DFT results

GGA-PBE run on In1 Ni4 Si1 [P-6m2, #187] finished: electronic density of states near the Fermi level (within about 0.2 eV) = 0.603 states/eV per atom
WC run on TiHfSi2 [Pmmm] finished: calculated band gap = 0.00 eV
GGA-PBE run on As2 O6 Sr1 [P-31m, #162], at 2 GPa finished: calculated band gap = 3.93 eV
r²SCAN run on Cu3AsS4 [Pmn21] finished: maximum first-shell S–neighbour separation r_max = 2.305 Å
DFT-LDA run on In2 Sb2 Se3 Te3 [Imm2, #44], -3% [001] uniaxial strain finished: volume = 26.8 Å³/atom
GGA-PBE run on Cs1 H6 K1 O6 Sn1 [R3, #146] finished: volume = 12.3 Å³/atom
GGA-PBEsol run on Ag5 In1 Sb1 Sn1 [Pmm2, #25], biaxially strained by +3% in the (001) plane finished: electronic density of states near the Fermi level (within about 0.2 eV) = 0.285 states/eV per atom, mean in-plane stress σ∥ (positive = tensile) = 2.396 GPa
DFT-LDA run on Mn1 O4 S1 [Cmcm, #63], biaxially strained by +1.5% in the (100) plane finished: me* = 1.93 m_e